Computed values

compound & system & method & result \\
\hline
Hf$_{0.5}$Zr$_{0.5}$O$_2$ with the monoclinic P21/c structure and dual cation substitution by Sr (6.25%) and Ta (12.5%) & cell and ions relaxed to zero stress, single Hf$_{13}$Zr$_{13}$Ta$_4$Sr$_2$O$_{64}$ SQS cell & r2SCAN+rVV10 & average AIM (Bader) charge of Ta 3.02 e; average AIM (Bader) charge of Hf 2.72 e; average AIM (Bader) charge of Zr 2.68 e; average AIM (Bader) charge of Sr 1.58 e; average AIM (Bader) charge of O -1.34 e \\
antipolar orthorhombic (Pbca) ZrO2 with Ba on 3.12% of the cation sites and Ta on 6.25% of the cation sites & stress-free, one quasi-random Zr29Ta2BaO64 cell & r2SCAN+rVV10 & average AIM (Bader) charge of Ta 3.03 e; average AIM (Bader) charge of Zr 2.69 e; average AIM (Bader) charge of Ba 1.54 e; average AIM (Bader) charge of O -1.34 e \\